Computed values

rev-vdW-DF2 run on NbPt2S4Se2 in C2/m, at 3 GPa finished: volume per atom = 19.0 Å^3/atom
vdW-DF-C09 run on RbKSc2Sb2O in I4mm (remark: doubtful: it includes the strain energy of another functional's geometry) finished: ΔEf = -1.51 eV/atom
r2SCAN run on Mg3LaZr2 intermetallic in P4/mmm finished: ΔEf = 0.05 eV/atom
HSE06 run on Re5Ga in Cmmm finished: DOS within ~0.2 eV of EF = 0.627 states/eV per atom
HSE06 run on SbTeCl, sheet (remark: doubtful) finished: ionization potential = 5.96 eV
BLYP+D3(BJ) run on SnGeBi4Se8, 2D form, +1% biaxial strain in its plane (remark: doubtful) finished: work function = 5.42 eV
HSEsol run on Sr3Fe2O4Br2 in I4/mmm, on the lattice of Sr3Fe2O4Cl2 finished: magnetic moment per atom = 0.73 μB per atom
PBEsol run on Mg3Mn3Se2Te4 in P3m1 finished: volume per atom = 29.5 Å^3/atom
PBEsol run on CoNi5Cu4 intermetallic in P4/mmm finished: highest spin moment of any atom = 1.651 μB
SevenNet-0 (machine-learned potential) run on indium selenide (In2Se) in Pnnm finished: volume per atom = 29.9 Å^3/atom
AM05 run on hafnium tungsten oxide (HfWO4) in P4/nmm finished: computed Eg = 0.00 eV
r2SCAN run on strontium nickel hydride (Sr2NiH4) in I4/mmm (remark: doubtful) finished: harmonic mean of the directional hole effective masses = 0.438 mₑ
MS2 run on titanium aluminum boride (TiAlB4) in P6/mmm, +3% biaxial strain in the (11-20) plane, other dimensions held finished: computed Eg = 0.00 eV
PBEsol run on TiCo3Pt5 in Imm2 finished: computed Eg = 0.00 eV
PET-OMat-S (machine-learned potential) run on Hf3Rh2PdAl3 intermetallic in P-62m finished: elastic modulus C44 = 87.05 GPa, Poisson's ratio (Voigt–Reuss–Hill average) = 0.333, aggregate compressional wave velocity VP = 4.608 km s⁻¹, vt (polycrystal) = 2.307 km s⁻¹, Debye temperature from elastic constants = 298.5 K
vdW-DF-cx run on magnesium manganese copper nitride (MgMnCu2N) in P4/mmm finished: DOS within ~0.4 eV of EF = 0.390 states/eV per atom, highest spin moment of any atom = 2.514 μB